Calculated properties

ZnSn3O7 in No. 2, (-241)-oriented surface; r2SCAN; surface energy per unit area 1.3 J/m2
CaY7Si8Te24 in No. 149, (0001)-oriented surface; r2SCAN+rVV10; surface energy per unit area 0.1 J/m2